Task: estimate the DFT (r2SCAN) result for LaGe₂ [Cmmm, no. 65].
Answer: V/N 25 Å³/atom

Task: estimate the DFT (r2SCAN) result for ScRh2Sn2 [Pmmn].
Answer: elastic shear modulus 57 GPa and modulus of elasticity 150 GPa

Task: estimate the DFT (r2SCAN) result for Nb₃GaN [Cmcm, no. 63].
Answer: density 8.29 g/cm³, ΔE vs. competing phases 8 meV per atom, cohesive energy 6.19 eV/atom and electronic density of states at the Fermi level N(E_F) 0.45 per eV per atom

Task: estimate the DFT (r2SCAN) result for Ca₂GaGeN [P2₁/m, no. 11].
Answer: V/N 20 Å³/atom